Simulation summary

## Hf₄GaSi [I422]
r²SCAN+SOC results
electronic density of states near the Fermi level (within about 0.4 eV): 0.686 states/eV per atom

## Nb₅Te [C2/m]
HSE03 results
electronic density of states near the Fermi level (within about 0.4 eV): 0.589 states/eV per atom

## Zr4AuGa [P4/mcc], neutral Ga vacancy, 24-atom cell
HISS results
electronic density of states near the Fermi level (within about 0.4 eV): 0.870 states/eV per atom

## Zr₂PS₂ [R3̄m]
LDA results
electronic density of states near the Fermi level (within about 0.4 eV): 0.346 states/eV per atom

## CoNi3Cu2Al6 [P4mm], Au substituting for Ni (site 2 of 3), 16.7% Au
r²SCAN+rVV10 results
electronic density of states near the Fermi level (within about 0.4 eV): 0.298 states/eV per atom
spin polarization P close to the Fermi level: 1.56 %
net μ_spin per cell: 1.361 Bohr magnetons
largest local spin magnetic moment μ_spin: 0.757 Bohr magnetons

## AgPdZnSi₂ [C2]
PBEsol results
electronic density of states near the Fermi level (within about 0.4 eV): 0.273 states/eV per atom
Voigt–Reuss–Hill shear modulus: 37.14 GPa
E_Hill: 100.5 GPa
Voigt-Reuss-Hill Poisson ratio ν_VRH: 0.352
polycrystalline P-wave velocity: 4.915 km/s
vt (polycrystal): 2.346 km/s

## NiAs-type AlAs [P6₃/mmc]
PBEsol results
remark: doubtful
electronic density of states near the Fermi level (within about 0.4 eV): 0.222 states/eV per atom

## Pd₃Ag₂Al [C2/m], neutral vacancy on the Pd sublattice (V_{Pd}) (13-fold site), calculated in a cell of 36 atoms
PBEsol results
electronic density of states near the Fermi level (within about 0.4 eV): 0.276 states/eV per atom

## Y3Pd12Ag [P4/mmm], neutral Y vacancy (site 2 of 2), 32-atom cell
r²SCAN results
electronic density of states near the Fermi level (within about 0.4 eV): 0.727 states/eV per atom

## ZrTaAlC [Imm2]
HSE12s results
electronic density of states near the Fermi level (within about 0.4 eV): 0.274 states/eV per atom

## CuPd₆AuSn₄ [P3̄m1], Mg atom occupying an Au lattice site (Mg_{Au}), on 1 of 4 sublattice sites
r²SCAN results
electronic density of states near the Fermi level (within about 0.4 eV): 0.311 states/eV per atom

## Ni2As [Fm-3m]
LDA results
electronic density of states near the Fermi level (within about 0.4 eV): 0.775 states/eV per atom